DFT results

BaSr<sub>23</sub>Sn<sub>4</sub>O<sub>32</sub> (space group #65) / r²SCANh / magnetization M: 0.00 Bohr magnetons per atom